Calculated properties

According to r2SCAN ΔSCF, an In atom (neighbours O at 2.07, 2.10, 2.14, 2.25 and 2.31 Å; nearest metal Ga at 3.28 Å; 3.21 Å from the defect) at an O vacancy (charge +2; the missing O was bonded to 3 In; nearest metals In at 2.7 Å, In at 2.7 Å, Ga at 2.8 Å, In at 2.9 Å and In at 3.2 Å) in amorphous oxide of In and Ga in the atomic ratio 1:1 (remark: not checked against measurements; a learned potential made the glass; without the cell's charged background, about 0.2 eV higher per unit of positive charge) has an In 3d core-level binding energy shift relative to the In average in the defect-free film of 0.68 eV.